We ran DFT (r2SCAN) on TmPtP (thulium platinum phosphide) [P$\bar{6}$m2] and found that its intraband plasma frequency is 4.49 eV, its r.m.s. Fermi speed is 6.51 ×10⁵ m/s, its product of resistivity and mean free path is 17.0 ×10⁻¹⁶ Ω m², its ω$_{p}$,min is 4.42 eV, its ω$_{p}$,max is 4.61 eV and its electrical resistivity times electron mean free path (ρ·λ) for transport along the best axis is 14.6 ×10⁻¹⁶ Ω m². We ran DFT (r2SCAN) on LuTc$_{4}$Ge$_{2}$ (lutetium technetium germanide) [Cmmm] and found that its intraband plasma frequency is 3.73 eV, its r.m.s. Fermi speed is 3.46 ×10⁵ m/s, its product of resistivity and mean free path is 13.3 ×10⁻¹⁶ Ω m², its ω$_{p}$,min is 2.15 eV, its ω$_{p}$,max is 4.36 eV and its electrical resistivity times electron mean free path (ρ·λ) for transport along the best axis is 9.75 ×10⁻¹⁶ Ω m². When At$_{4}$Ba$_{5}$Si [I4/m] is calculated with r2SCAN+rVV10, the intraband plasma frequency is 2.61 eV, the r.m.s. Fermi speed is 4.68 ×10⁵ m/s, the product of resistivity and mean free path is 35.2 ×10⁻¹⁶ Ω m², the ω$_{p}$,min is 2.40 eV, the ω$_{p}$,max is 2.97 eV and the electrical resistivity times electron mean free path (ρ·λ) for transport along the best axis is 28.0 ×10⁻¹⁶ Ω m². When V2RuRh [C2/m] is calculated with DFT (r2SCAN), the intraband plasma frequency is 3.33 eV, the r.m.s. Fermi speed is 3.58 ×10⁵ m/s, the product of resistivity and mean free path is 18.3 ×10⁻¹⁶ Ω m², the ω$_{p}$,min is 2.87 eV, the ω$_{p}$,max is 3.95 eV and the electrical resistivity times electron mean free path (ρ·λ) for transport along the best axis is 13.5 ×10⁻¹⁶ Ω m². We ran DFT (r2SCAN) on the Sc-Pd-Zn-Ga compound ScPdZnGa [F$\bar{4}$3m] and found that its intraband plasma frequency is 4.46 eV, its r.m.s. Fermi speed is 6.21 ×10⁵ m/s and its product of resistivity and mean free path is 15.7 ×10⁻¹⁶ Ω m². We ran DFT (r2SCAN) on La3Y2Au3 [Immm] and found that its intraband plasma frequency is 3.43 eV, its r.m.s. Fermi speed is 3.92 ×10⁵ m/s, its product of resistivity and mean free path is 17.8 ×10⁻¹⁶ Ω m², its ω$_{p}$,min is 2.34 eV, its ω$_{p}$,max is 3.94 eV and its electrical resistivity times electron mean free path (ρ·λ) for transport along the best axis is 12.8 ×10⁻¹⁶ Ω m². When the Y-Zn-Ga compound YZn$_{6}$Ga$_{2}$ [P4/mmm] is calculated with DFT (r2SCAN), the intraband plasma frequency is 5.79 eV, the r.m.s. Fermi speed is 10.0 ×10⁵ m/s, the product of resistivity and mean free path is 15.4 ×10⁻¹⁶ Ω m², the ω$_{p}$,min is 5.77 eV, the ω$_{p}$,max is 5.84 eV and the electrical resistivity times electron mean free path (ρ·λ) for transport along the best axis is 14.7 ×10⁻¹⁶ Ω m². When Nb$_{2}$NiS$_{4}$Se$_{2}$ [C2/m] is calculated with r2SCAN+rVV10, the intraband plasma frequency is 2.28 eV, the r.m.s. Fermi speed is 5.12 ×10⁵ m/s, the product of resistivity and mean free path is 50.4 ×10⁻¹⁶ Ω m², the ω$_{p}$,min is 0.34 eV, the ω$_{p}$,max is 3.79 eV and the electrical resistivity times electron mean free path (ρ·λ) for transport along the best axis is 18.6 ×10⁻¹⁶ Ω m². When the Zr-Ni-Zn compound ZrNiZn$_{2}$ [F$\bar{4}$3m] is calculated with DFT (r2SCAN), the intraband plasma frequency is 3.00 eV, the r.m.s. Fermi speed is 3.63 ×10⁵ m/s and the product of resistivity and mean free path is 21.4 ×10⁻¹⁶ Ω m². When Hf2CuC [Cmcm] is calculated with DFT (r2SCAN), the intraband plasma frequency is 3.38 eV, the r.m.s. Fermi speed is 3.72 ×10⁵ m/s, the product of resistivity and mean free path is 17.9 ×10⁻¹⁶ Ω m², the ω$_{p}$,min is 2.98 eV, the ω$_{p}$,max is 4.02 eV and the electrical resistivity times electron mean free path (ρ·λ) for transport along the best axis is 13.9 ×10⁻¹⁶ Ω m². When the Ni-Pt compound NiPt$_{5}$ [C2/m] is calculated with DFT (r2SCAN), the intraband plasma frequency is 6.29 eV, the r.m.s. Fermi speed is 5.01 ×10⁵ m/s, the product of resistivity and mean free path is 7.17 ×10⁻¹⁶ Ω m², the ω$_{p}$,min is 5.16 eV, the ω$_{p}$,max is 7.27 eV and the electrical resistivity times electron mean free path (ρ·λ) for transport along the best axis is 5.53 ×10⁻¹⁶ Ω m². When the Fe-Rh-Ir compound Fe$_{4}$RhIr$_{3}$ [Pmmm] is calculated with DFT (r2SCAN), the intraband plasma frequency is 1.92 eV, the r.m.s. Fermi speed is 2.78 ×10⁵ m/s, the product of resistivity and mean free path is 44.6 ×10⁻¹⁶ Ω m², the ω$_{p}$,min is 1.80 eV, the ω$_{p}$,max is 2.11 eV and the electrical resistivity times electron mean free path (ρ·λ) for transport along the best axis is 32.7 ×10⁻¹⁶ Ω m². When Hf2SnN [R3m] is calculated with DFT (r2SCAN), the intraband plasma frequency is 5.28 eV, the r.m.s. Fermi speed is 7.34 ×10⁵ m/s, the product of resistivity and mean free path is 13.3 ×10⁻¹⁶ Ω m², the ω$_{p}$,min is 3.18 eV, the ω$_{p}$,max is 6.06 eV and the electrical resistivity times electron mean free path (ρ·λ) for transport along the best axis is 10.2 ×10⁻¹⁶ Ω m². We ran DFT (r2SCAN) on NiAs-type CoSe [P63/mmc] and found that its intraband plasma frequency is 5.37 eV, its r.m.s. Fermi speed is 5.84 ×10⁵ m/s, its product of resistivity and mean free path is 11.0 ×10⁻¹⁶ Ω m², its ω$_{p}$,min is 4.69 eV, its ω$_{p}$,max is 6.52 eV and its electrical resistivity times electron mean free path (ρ·λ) for transport along the best axis is 7.34 ×10⁻¹⁶ Ω m². When the Y-Pd-Ga compound YPd$_{4}$Ga$_{2}$ [P4$_{2}$/mnm] is calculated with DFT (r2SCAN), the intraband plasma frequency is 4.16 eV, the r.m.s. Fermi speed is 5.70 ×10⁵ m/s, the product of resistivity and mean free path is 17.0 ×10⁻¹⁶ Ω m², the ω$_{p}$,min is 3.59 eV, the ω$_{p}$,max is 5.10 eV and the electrical resistivity times electron mean free path (ρ·λ) for transport along the best axis is 11.8 ×10⁻¹⁶ Ω m². We ran DFT (r2SCAN) on BaNi3Cu2 [P6/mmm] and found that its intraband plasma frequency is 2.95 eV, its r.m.s. Fermi speed is 2.46 ×10⁵ m/s, its product of resistivity and mean free path is 18.8 ×10⁻¹⁶ Ω m², its ω$_{p}$,min is 2.57 eV, its ω$_{p}$,max is 3.58 eV and its electrical resistivity times electron mean free path (ρ·λ) for transport along the best axis is 14.3 ×10⁻¹⁶ Ω m².